First-principles data

rigid-ion Morse (force field) run on SnSrBaO4 in Cmcm (remark: without LO-TO splitting) finished: highest zone-center phonon frequency = 835 cm-1
PET-OMat-S (machine-learned potential) run on Fe5Hf4Y in P4/mmm (remark: without LO-TO splitting) finished: highest zone-center phonon frequency = 240 cm-1
EAM (force field) run on half-Heusler PbNiTi in F-43m (remark: without LO-TO splitting) finished: highest zone-center phonon frequency = 173 cm-1
PBEsol run on SnAu5Mg in P4/mmm (remark: without LO-TO splitting) finished: highest zone-center phonon frequency = 229 cm-1
PBEsol run on TaW2Ti4V2 in C2/m (remark: without LO-TO splitting) finished: highest zone-center phonon frequency = 264 cm-1
PET-OMat-S (machine-learned potential) run on Pb4CrS2Te3 in I4mm (remark: without LO-TO splitting) finished: highest zone-center phonon frequency = 211 cm-1
MACE-MPA-0 (machine-learned potential) run on CsGeSbCl6 in P312 (remark: without LO-TO splitting) finished: highest zone-center phonon frequency = 253 cm-1
PBEsol run on AgAuMn in I4mm (remark: without LO-TO splitting) finished: highest zone-center phonon frequency = 193 cm-1
PBEsol run on MgCoNi3O8 in R-3m (remark: without LO-TO splitting) finished: highest zone-center phonon frequency = 620 cm-1
PBEsol run on MgCu3 in Pm-3m (remark: without LO-TO splitting) finished: highest zone-center phonon frequency = 312 cm-1
PBEsol run on Zn2HgBa in R3m (remark: without LO-TO splitting) finished: highest zone-center phonon frequency = 166 cm-1
rigid-ion Morse (force field) run on Ti3SrBa2O9 in Amm2 (remark: doubtful; without LO-TO splitting) finished: highest zone-center phonon frequency = 695 cm-1